Q: What does DD-RSH-CAM give for a Gd-for-Hf substitution (GdHf) in zircon-type hafnium silicate (remark: a lower state may be missing; a charge may not be stable; the carriers may be the host's own; this method missed its lab check; 4f levels left out)?
A: The transition level above valence band (+1/0) is 1.31 eV and the transition level below conduction band (+1/0) is 7.59 eV.

Q: What does HSE give for K on Al's site in Al4Sb3As [P-43m] (an ordered alloy) (remark: not converged with the cell's size; spin-orbit coupling matters here, and is left out; a charge may not be stable)?
A: The transition level above valence band (+1/0) is 0.23 eV and the transition level below conduction band (+1/0) is 1.19 eV.

Task: estimate the HSE result for a Ta-for-Ga substitution (TaGa) in Ga$_{3}$AlP$_{4}$ [P-43m] (ordered alloy) (remark: spin-orbit coupling matters here, and is left out; less sure for a partly filled d or f shell; a charge may not be stable).
Answer: transition level above valence band (0/-1) 2.22 eV and transition level below conduction band (0/-1) 0.07 eV

Q: What does HSE give for a Li-for-Y substitution (LiY) in YAG (YAG) [Ia-3d] (remark: the host's gap may be too narrow)?
A: The transition level above valence band (-1/-2) is 1.56 eV and the transition level below conduction band (-1/-2) is 4.72 eV.